DFT results

According to r2SCAN, (310) cleavage of carbon (C) (space group Fd-3m, #227) (faces terminated by complementary parts of a single atomic layer) (remark: this cut was chosen for its relaxed work, and a flat one may break fewer bonds) has a rigid separation energy (at a rigid opening of 0.15 Å) of 0.769 J/m², a rigid separation energy (at a rigid opening of 0.3 Å) of 2.681 J/m², a rigid separation energy (at a rigid opening of 0.45 Å) of 5.237 J/m², a rigid separation energy (at a rigid opening of 0.56 Å) of 7.302 J/m², a rigid separation energy (at a rigid opening of 0.6 Å) of 8.066 J/m² and a rigid separation energy (at a rigid opening of 0.8 Å) of 11.434 J/m².
At the r2SCAN level, cleavage through a sheet of Ni on Cu sites in the (100) plane of Cu (space group Fm-3m) (3.92 Ni per nm² or 1 per 4 primitive cells of the plane, neutral cell, cut between atomic planes 1.79 Å apart) shows a rigid separation energy (at a rigid opening of 2.2 Å) of 3.409 J/m² and a rigid separation energy (rigidly separated, far apart) of 3.766 J/m².